First-principles data

Compound & Space group & Method & Result \\
\hline
SrAu$_{5}$Sb$_{2}$ & No. 71 & r2SCAN meta-GGA & nearest neighbours (Au–Sb) 2.68 Å; nearest neighbours (Sr–Au) 3.45 Å \\
BaPtAl$_{4}$ & No. 51 & r2SCAN meta-GGA & nearest neighbours (Pt–Al) 2.38 Å; nearest neighbours (Ba–Pt) 3.39 Å \\
TlCu$_{5}$V$_{3}$O$_{13}$ & No. 2 & r²SCAN+U & nearest neighbours (V–O) 1.66 Å; nearest neighbours (Cu–O) 1.89 Å; nearest neighbours (Tl–O) 2.78 Å \\
Ca$_{2}$AgSbSe$_{4}$ & No. 10 & r²SCAN+rVV10 & nearest neighbours (Sb–Se) 2.87 Å; nearest neighbours (Ag–Se) 2.91 Å; nearest neighbours (Ca–Se) 2.92 Å \\
BaYPdS$_{3}$ & No. 63 & r2SCAN meta-GGA & nearest neighbours (Pd–S) 2.39 Å; nearest neighbours (Y–S) 2.76 Å; nearest neighbours (Ba–S) 3.14 Å \\
La3InAl2 & P-3m1 & r2SCAN meta-GGA & nearest neighbours (La–Al) 3.27 Å; nearest neighbours (La–In) 3.35 Å \\
Ni$_{5}$B$_{16}$ & No. 51 & r2SCAN meta-GGA & nearest neighbours (B–B) 1.63 Å; nearest neighbours (Ni–B) 1.99 Å \\
MnPt$_{5}$Cu$_{4}$ & No. 51 & r2SCAN meta-GGA & nearest neighbours (Pt–Cu) 2.59 Å; nearest neighbours (Mn–Pt) 2.66 Å \\
Rb$_{2}$Cr$_{2}$O(AsO$_{4}$)$_{2}$ & No. 62 & r²SCAN+U & nearest neighbours (As–O) 1.65 Å; nearest neighbours (Cr–O) 1.92 Å; nearest neighbours (Rb–O) 2.68 Å \\
Mg$_{2}$CrSbO$_{6}$ & No. 11 & r²SCAN+U & nearest neighbours (Sb–O) 1.95 Å; nearest neighbours (Cr–O) 1.99 Å; nearest neighbours (Mg–O) 1.99 Å \\
SnW(PO$_{4}$)$_{2}$ & No. 12 & r²SCAN+U & nearest neighbours (P–O) 1.50 Å; nearest neighbours (W–O) 1.97 Å; nearest neighbours (Sn–O) 2.48 Å \\
Hf2Pd2GaBi & I-42d & r2SCAN meta-GGA & nearest neighbours (Hf–Pd) 2.63 Å; nearest neighbours (Pd–Ga) 2.68 Å; nearest neighbours (Pd–Bi) 2.77 Å \\
CaLa$_{2}$BiN & No. 123 & r²SCAN+rVV10 & nearest neighbours (Ca–N) 2.47 Å; nearest neighbours (La–N) 2.54 Å; nearest neighbours (La–Bi) 3.54 Å \\
UAg2S3 & C2/m & r2SCAN meta-GGA & nearest neighbours (Ag–S) 2.39 Å; nearest neighbours (U–S) 2.65 Å \\
Mg$_{2}$Co$_{3}$Sn & No. 166 & r2SCAN meta-GGA & nearest neighbours (Co–Co) 2.51 Å; nearest neighbours (Co–Sn) 2.58 Å; nearest neighbours (Mg–Co) 2.90 Å \\
In3Te & R-3m & r²SCAN+rVV10 & nearest neighbours (In–Te) 3.07 Å; nearest neighbours (In–In) 3.08 Å \\
La$_{3}$Mo$_{14}$O$_{30}$ & No. 1 & r²SCAN+U & nearest neighbours (Mo–O) 1.85 Å; nearest neighbours (La–O) 2.32 Å \\
Ba$_{5}$Sr$_{6}$Ca & No. 71 & r2SCAN meta-GGA & nearest neighbours (Ba–Ca) 4.10 Å; nearest neighbours (Sr–Ca) 4.12 Å; nearest neighbours (Ba–Sr) 4.25 Å; nearest neighbours (Ba–Ba) 4.32 Å \\
Ca$_{7}$Sn$_{2}$GeN$_{2}$ & No. 65 & r2SCAN meta-GGA & nearest neighbours (Ca–N) 2.27 Å; nearest neighbours (Sn–Sn) 3.12 Å; nearest neighbours (Ca–Ge) 3.24 Å \\
PuGa6 & P4/nbm & r2SCAN meta-GGA & nearest neighbours (Ga–Ga) 2.43 Å; nearest neighbours (Pu–Ga) 3.17 Å \\
B2 DyMg & - & r2SCAN meta-GGA & nearest neighbours (Dy–Mg) 3.28 Å \\
Rb$_{6}$Ge$_{2}$O$_{7}$ & No. 14 & r2SCAN meta-GGA & nearest neighbours (Ge–O) 1.75 Å; nearest neighbours (Rb–O) 2.77 Å \\
NaSrIrCl6 & P-31c & r²SCAN+rVV10 & nearest neighbours (Ir–Cl) 2.37 Å; nearest neighbours (Na–Cl) 2.82 Å; nearest neighbours (Sr–Cl) 2.87 Å \\
AgRhF$_{5}$ & No. 15 & r2SCAN meta-GGA & nearest neighbours (Rh–F) 1.90 Å; nearest neighbours (Ag–F) 2.24 Å \\
SrAu$_{2}$Zn$_{6}$ & No. 123 & r2SCAN meta-GGA & nearest neighbours (Au–Zn) 2.62 Å; nearest neighbours (Zn–Zn) 2.67 Å; nearest neighbours (Sr–Au) 3.28 Å \\
Y$_{4}$Ag$_{3}$Zn & No. 25 & r2SCAN meta-GGA & nearest neighbours (Ag–Zn) 2.90 Å; nearest neighbours (Ag–Ag) 2.94 Å; nearest neighbours (Y–Ag) 3.05 Å; nearest neighbours (Y–Zn) 3.06 Å \\
Cr$_{2}$MnGa & No. 44 & r2SCAN meta-GGA & nearest neighbours (Cr–Cr) 2.59 Å; nearest neighbours (Cr–Mn) 2.60 Å; nearest neighbours (Cr–Ga) 2.64 Å \\
LiAgIrF6 & C2/c & r2SCAN meta-GGA & nearest neighbours (Ir–F) 1.93 Å; nearest neighbours (Li–F) 1.98 Å; nearest neighbours (Ag–F) 2.36 Å \\
Ca2Cu15Al2 & R-3m & r2SCAN meta-GGA & nearest neighbours (Cu–Cu) 2.44 Å; nearest neighbours (Al–Al) 2.58 Å; nearest neighbours (Ca–Cu) 3.03 Å \\
AuAl$_{7}$ & No. 225 & r2SCAN meta-GGA & nearest neighbours (Al–Al) 2.82 Å; nearest neighbours (Au–Al) 2.82 Å \\
LaCoSi & No. 14 & r2SCAN meta-GGA & nearest neighbours (Co–Si) 2.24 Å; nearest neighbours (La–Co) 2.69 Å \\
ScNiAl$_{3}$ & No. 11 & r2SCAN meta-GGA & nearest neighbours (Ni–Al) 2.35 Å; nearest neighbours (Sc–Ni) 2.87 Å \\